crystal & case & method & remark & Gibbs energy barrier at 25 °C (largest rise from the reactants or any minimum reached first) [kJ/mol] & log10 of the Eyring rate per bond in s⁻¹ (25 °C, 1 mol/L of etchant) \\
\hline
aqueous oxidation of the Si-Si bond of Si(OSiH3)3-SiH3 (a cluster model of silicon under its native oxide) by HO2⁻ & 3 further explicit waters, etchant at 1 mol/L, multistep oxidation & LC-ωPBE-D3(BJ)/SMD//B3LYP-D4 & this method missed its lab check; rough, as its top isn't a saddle & 54.1 & 3.3 \\